Within HISS, a vacant Si site near the interface between a pseudomorphic Si0.5Ge0.5 layer and its Si(001) substrate (Si side of interface 1, 7.5 Å in, site bound to 4 Si) (remark: one site in one model; shallow levels aren't counted) is found to have a stable charge with the Fermi level at the VBM of Si0.5Ge0.5 of 0.00 e and a stable charge with the Fermi level at the CBM of Si0.5Ge0.5 of -2 e.
Within r2SCAN on HSE06 geometries, N on P's site next to a vacancy of In in zinc-blende InP (F-43m) (charge -2, spin 1/2, about Cs symmetry, nucleus: In with 4 P at 2.55 to 2.58 Å, 2.56 Å from the atom with the most spin, mean of 2 alike) is found to have a net spin on the atom (in its Voronoi cell) of 0.002 electrons.
The ligand transfer F* + BCl3 → Cl* + BFCl2, which hands Cl to a top La atom (originally bonded to 9 F; already with 1 Cl in place of as many F) on LaF3(0001) (1.33 nm² cell) was studied in ωB97M-V//r2SCAN+rVV10 (remark: r2SCAN+rVV10 missed its lab check on barriers; a lower path may exist; other bonds change too), where its activation barrier (from the adsorbed state) equals 0.57 eV, its transition-state energy (relative to the separated reactants) equals -0.77 eV and its reverse barrier (from the adsorbed products) equals 0.43 eV.
Au on Ga's site in CuAu-I ordered InGaAs2 (P-4m2) (an ordered alloy, in its lowest form at each charge) was studied in r²SCAN (remark: the spin is unsure; not checked against measurements), where its transition level above valence band (0/-1) equals 0.23 eV, its pressure coefficient of the transition level's height above the valence band (0/-1) equals 6 meV/GPa and its pressure coefficient of the transition level's depth below the conduction band (0/-1) equals 90 meV/GPa.
Within r²SCAN, a Si dangling bond (backed by two N and one O) with added Cl near the interface of Si2N2O on Si(001) (3.4 Å into the amorphous Si2N2O from interface 2) (remark: one site in one model; the site was built around H, so may be tight; a lower structure may be missing; not checked against measurements) is found to have a passivation reaction energy (negative if exothermic) exchanging atoms with Cl2 molecules (Fermi level at mid-gap of Si) of -0.38 eV and a passivation reaction energy (negative if exothermic) from HCl, releasing 1/2 H2 (Fermi level at mid-gap of Si) of 0.59 eV.
F⁻ cleavage of Si-C in Si(OH)3-CH2F(aq), a cluster model of a low-κ film as made or after plasma (3 extra explicit H2O, [etchant] = 1 M, associative pathway) was studied in ωB97M-V/SMD//B3LYP-D4 (remark: this method missed its lab check), where its Gibbs energy barrier at 25 °C (largest rise from the reactants or any minimum reached first) equals 126.8 kJ/mol, its log10 of the Eyring rate per bond in s⁻¹ (25 °C, 1 mol/L of etchant) equals -9.4 and its log10 of the second-order Eyring rate constant per bond in L mol⁻¹ s⁻¹ (25 °C, dilute limit) equals -9.4.
Within CCSD(T)//ωB97X-D3(BJ), cleavage of the NbCl4–NCO bond in gas-phase NbCl4(NCO) (remark: not checked against measurements; some of this molecule's thresholds have a large triples correction) is found to have a bond dissociation energy at 0 K of 3.22 eV.
Within LAK on r2SCAN geometries, an O atom (bonded to 4 In; 3.86 Å from the defect) at interstitial H (charge -1; as a hydroxyl; nearest metals In at 2.5 Å, In at 2.6 Å, In at 2.7 Å, Ga at 2.8 Å and Ga at 3.1 Å) in a-InGaO (In:Ga = 2:1) (remark: such values missed their lab check; a learned potential made the glass; metals trap two of the electrons, and in HSE06 such forms are almost never as stable as charge +1; includes a lasting rearrangement of the glass) is found to have a quadrupole coupling C_Q of ¹⁷O of 2.37 MHz.
Within PBEsol on HSE06 geometries, a palladium-on-silicon substitution in beta-silicon nitride (charge -3, spin 1/2, about C1 symmetry, nucleus: Pd with 4 N at 2.01 to 2.26 Å and 1 Si at 2.41 Å, part of the defect and with the most spin) (remark: transition-metal guests' couplings missed their lab check; the orbital term is left out, and may be large) is found to have an isotropic ¹⁰⁵Pd hyperfine coupling a of -59.5 MHz and an axial ¹⁰⁵Pd hyperfine coupling b (A∥ = a + 2b) of 27.4 MHz.
Within HSE, the scandium–nitrogen complex (Sc_Hf–N_O) in monoclinic hafnium oxide (P21/c, no. 14) (charge -1, spin 1/2, on the O site with 4 Hf at a mean 2.20 Å, about C1 symmetry, nucleus: N with 3 Hf at 2.13 to 2.19 Å and 1 Sc at 2.53 Å, part of the defect and with the most spin) (remark: this charge is never the stable one) is found to have an isotropic ¹⁴N hyperfine coupling a of 16.1 MHz, an axial ¹⁴N hyperfine coupling b (A∥ = a + 2b) of 35.7 MHz, a quadrupole coupling eQVzz/h of ¹⁴N of 6.24 MHz, a field-gradient asymmetry η of 0.04, a net spin on the atom (in its Voronoi cell) of 0.803 electrons and a net s spin on the atom (in its PAW sphere) of 0.016 electrons.
Within HSE, C on Si's site near the interface of nitrided SiO2 on the polar faces of 4H-SiC (0.7 Å into the 4H-SiC from interface 1, the Si face, (0001), of 4H-SiC against nitrided SiO2, at a site bonded to 3 C + 1 N) (remark: one site in one model; one charge is only metastable; this method missed its lab check) is found to have a transition level above valence band of 4H-SiC (+2/+1) of -0.45 eV, a transition level below conduction band of 4H-SiC (+2/+1) of 3.59 eV, a transition level above valence band of amorphous SiO2 (+2/+1) of 2.10 eV and a transition level below conduction band of amorphous SiO2 (+2/+1) of 5.37 eV.
the protolytic elimination of CH4 from In(CH3)2(NH2) + NH3 to form In(CH3)(NH2)2 in the gas phase was studied in ωB97X-D3(BJ), where its In-N distance (new bond in the first product) equals 2.02 Å, its In-N Mayer bond order (new bond in the first product) equals 1.04, its Hirshfeld charge on the In in the first product equals 0.65 e, its H-C distance (new bond in the second product) equals 1.10 Å and its H-C Mayer bond order (new bond in the second product) equals 1.00.
Within PBEsol on HSE06 geometries, the copper–zirconium complex (Cu_i–Zr_Si) in low quartz (silica) (charge +2, spin 1/2, about C1 symmetry, nucleus: Si with 4 O at 1.59 to 1.66 Å, 2.82 Å from the atom with the most spin) (remark: the isotropic part lacks core polarization) is found to have an isotropic ²⁹Si hyperfine coupling a of 4.09 MHz and an axial ²⁹Si hyperfine coupling b (A∥ = a + 2b) of -0.57 MHz.
Within r2SCAN+rVV10, F at the coincidence interface of Ru(0001) with two sheets of graphene (0.82 nm² per solute atom, 13:16 coincidence of surface unit cells, 13.9° in-plane rotation, strain in graphene of -1% and -1%) (remark: not checked against measurements; an idealized interface, with no sites tried inside the graphene) is found to have a free-surface segregation energy from a substitutional site in bulk Ru (negative if bound) (solute on the graphene fracture surface) of -2.60 eV.
H interstitial close to the Si(001)/Al2O3 interface (0.2 Å into the amorphous Al2O3 from interface 1, the upper (001) face of Si against Al2O3, bonded to 1 O at charge +1, bonded to 1 Si at charge -1) was studied in r²SCAN (remark: one site in one model; includes a wider rearrangement of the stack; not converged with the cell's size; its depth differs with its charge; the same calculation in HSE06 missed its lab check), where its transition level above valence band of Si (+1/-1) equals 0.36 eV.
An O atom (bonded to 1 In and 3 Zn; 3.00 Å from the defect) at an O vacancy (charge +2; the missing O was bonded to 4 Zn; nearest metals Zn at 2.0 Å, Zn at 2.4 Å, Zn at 2.8 Å, Zn at 2.8 Å and Zn at 3.1 Å) in a-InZnO (In:Zn = 1:2) was studied in r²SCAN (remark: such values missed their lab check; a learned potential made the glass; includes a lasting rearrangement of the glass), where its quadrupole coupling C_Q of ¹⁷O equals 2.28 MHz and its field-gradient asymmetry η equals 0.73.
Within r2SCAN+rVV10, Ba4Ti3O10 in the Ruddlesden-Popper structure ((001) thin film, biaxial strain ε = 0%, Fmm2 symmetry) (remark: not checked against measurements) is found to have a mean bond length of Ba of 2.808 Å, a shortest bond of Ba of 2.733 Å, an effective coordination number of Ba of 10.4, a largest displacement of Ba from its ideal site of 0.09 Å, a mean bond length of Ti of 1.967 Å and a shortest bond of Ti of 1.873 Å.
Within PBEsol on HSE06 geometries, the vacancy–beryllium complex (V_N–Be_Al) in wurtzite aluminum nitride (P63mc, no. 186) (charge -1, spin 1/2, about Cs symmetry, nucleus: N with 4 Al at 1.87 to 1.92 Å, 3.66 Å from the atom with the most spin, mean of 2 alike) is found to have an isotropic ¹⁴N hyperfine coupling a of 2.53 MHz, an axial ¹⁴N hyperfine coupling b (A∥ = a + 2b) of 0.46 MHz and a net spin on the atom (in its Voronoi cell) of 0.012 electrons.
surface decomposition of NH3* to NH2* + H* on the Si termination of Mo5Si3(110) was studied in harmonic transition-state theory on r2SCAN+rVV10//rev-vdW-DF2 (remark: the same calculation in rev-vdW-DF2 missed its lab check on barriers), where its log10 of the forward rate constant in s⁻¹ (200 °C) equals 3.7, its log10 of the forward rate constant in s⁻¹ (300 °C) equals 5.1, its log10 of the forward rate constant in s⁻¹ (400 °C) equals 6.2, its log10 of the backward rate constant in s⁻¹ (300 °C, per site at unit coverages) equals -2.6 and its log10 of the reaction probability per collision from the gas (300 °C) equals -2.3.
Within PBE0-D3(BJ) on r2SCAN+rVV10 geometries, one N2 molecule in amorphous Sc2O3 network (at one cell's bottleneck, in a ring of 5 Sc and 5 O atoms, centred 1.62 Å from the nearest atom of the undisturbed glass, closest contact N to O 2.15 Å) (remark: not checked against measurements; a learned potential made the glass; bonds of the glass change; for the intact gas, which may also react with the glass; the gas is partly an ion, which semilocal DFT favours; a lower path may be missing) is found to have a barrier to permeation (highest point of the easiest path through the glass, relative to the free gas) of 4.25 eV and a barrier to diffusion (highest point of the easiest path through the glass, relative to the lowest site) of 2.95 eV.
the elementary step Si2H6* → SiH3SiH2* + H* on CoSi2(111) (Si termination) with 1,4-diisopropyl-1,4-diazabutadiene pre-adsorbed at 0.7 per nm² (1.49 nm² cell, iPr-dad: 1,4-diisopropyl-1,4-diazabutadiene) was studied in RPBE//rev-vdW-DF2, where its reverse activation barrier from the separately adsorbed products equals 1.47 eV and its energy of the transition state relative to the gas-phase reactant equals 0.82 eV.
Within TASK on r2SCAN geometries, GaAs (F-43m) with F on 6.25% of the As sites (1.4×10²¹ cm⁻³) (periodic dopants (q = 0, site sym. mm2), undoped r2SCAN cell, w/o SOC) (remark: not checked against measurements; the host is distorted throughout the cell) is found to have a calculated mean energy of the impurity band in the gap (above the valence band edge) of 1.78 eV, a calculated bottom of the impurity band in the gap (above the valence band edge) of 1.52 eV, a calculated top of the impurity band in the gap (above the valence band edge) of 2.22 eV, a filling of the impurity band in the gap of 0.0 %, a share on F of the impurity band in the gap of 1 % and a share on F's neighbors of the impurity band in the gap of 42 %.
V_Ga near the interface of SiO2 on the polar faces of GaN (interface 1: Ga-polar GaN(0001) against SiO2, site 5.9 Å into GaN with 4 N neighbours) was studied in TASK (remark: one site in one model; one charge is only metastable; the defect moves or rebonds away from this site; the same calculation in HSE06 missed its lab check), where its transition level above valence band of GaN (+2/0) equals -0.15 eV.
The band of the Mo-Cl stretch of Cl bonded to Mo (one mode per cell) at the reacting site before the step MoO2Cl* → MoO2* + Cl* (earlier: MoO2Cl2 dissociates at its bond to Cl) on uncovered (111) face of rhodium (A_cell = 1.0 nm²) was studied in r2SCAN+rVV10 (remark: such values missed their lab check in r2SCAN+rVV10), where its harmonic wavenumber equals 413 cm-1.